MoSe₂, 2D sheet by CHGNet 0.3.0 (machine-learned potential) => lowest zone-centre optic mode frequency (negative when imaginary) 117.9 cm^-1
MgW in Cmmm, under biaxial strain of +1.5% in the (001) plane, other dimensions fixed by PET-OMAD-S (machine-learned potential) => lowest zone-centre optic mode frequency (negative when imaginary) 98.44 cm^-1
ZrN in P63/mmc, -4.5% biaxial strain in the (0001) plane by WC => lowest zone-centre optic mode frequency (negative when imaginary) 196.1 cm^-1
ε-InSe, -1.5% biaxial strain parallel to (0001) by PET-OMAD-S+D3(BJ) (machine-learned potential) => lowest zone-centre optic mode frequency (negative when imaginary) -29.59 cm^-1
Ba₂ZrTaO₆ in P4/mmm by MACE-MPA-0 (machine-learned potential) => lowest zone-centre optic mode frequency (negative when imaginary) 72.74 cm^-1
Sn₂ZrHfO₆ in P4/mmm by PBE => lowest zone-centre optic mode frequency (negative when imaginary) -172.2 cm^-1
BN in P6₃/mmc, -1% biaxial strain parallel to (0001) by r2SCAN+rVV10 => lowest zone-centre optic mode frequency (negative when imaginary) 52.81 cm^-1
perovskite AgMgF₃ by PBE => lowest zone-centre optic mode frequency (negative when imaginary) 53.83 cm^-1, average high-frequency dielectric constant 2.752, orientationally averaged refractive index in the long-wavelength limit 1.659, birefringence n∥ − n⊥ relative to the optic axis 0.000
In₃GaSb₂As₂ in R3m by SevenNet-l3i5 (machine-learned potential) => lowest zone-centre optic mode frequency (negative when imaginary) 17.28 cm^-1
hexagonal LaCl₃ by PBE => lowest zone-centre optic mode frequency (negative when imaginary) 76.64 cm^-1, average high-frequency dielectric constant 3.734, orientationally averaged refractive index in the long-wavelength limit 1.932, birefringence n∥ − n⊥ relative to the optic axis 0.092; vs expt.: electronic permittivity = 3.71 (hexagonal, single crystal, in the basal plane, IR reststrahlen reflection fit), refractive index = 1.9 (at 335 nm, at emission peak wavelength)
NaHF2 in R-3m, -3.6% uniaxial strain along [0001], other dimensions held by PBE+D3(BJ) (remark: doubtful) => lowest zone-centre optic mode frequency (negative when imaginary) 167.1 cm^-1
W3MoO12 in P4 by PET-OMAD-S (machine-learned potential) => lowest zone-centre optic mode frequency (negative when imaginary) -129.3 cm^-1
SrHfCo₂Ga₁₀ in Pmmm by MACE-MPA-0 (machine-learned potential) => lowest zone-centre optic mode frequency (negative when imaginary) 54.99 cm^-1
NaTl-type LiAl by SevenNet-l3i5 (machine-learned potential) => lowest zone-centre optic mode frequency (negative when imaginary) 231.6 cm^-1
Al4PAs2Sb in Cm by PBEsol => lowest zone-centre optic mode frequency (negative when imaginary) 59.16 cm^-1
ScBN₂ in P4/mmm by PBE => lowest zone-centre optic mode frequency (negative when imaginary) -741.1 cm^-1